We ran harmonic transition-state theory on RPBE//rev-vdW-DF2 on the bond-breaking step RhCl(CO)2* → Rh(CO)2* + Cl* on aluminum-precovered rhodium (111), 11.9 Al nm⁻² (1.01 nm² cell) (remark: a bond is so stretched that an adsorbate may be little more than its pieces; an adsorbed state may be short-lived; it may split as it lands; the search may have missed a lower arrangement of the layer; may be too fast, as any rise to the separated fragments isn't counted) and found that its log10 of the forward rate constant in s⁻¹ (200 °C) is 12.5, its log10 of the forward rate constant in s⁻¹ (300 °C) is 12.5 and its log10 of the forward rate constant in s⁻¹ (400 °C) is 12.5.